Crystal  Symmetry  Case  Theory  Mean atomic volume [Å³ per atom]
Ta4CrW3N4  I4mm  +1.5% biaxial strain in the (001) plane  MACE-MPA-0 (machine-learned potential)  12.3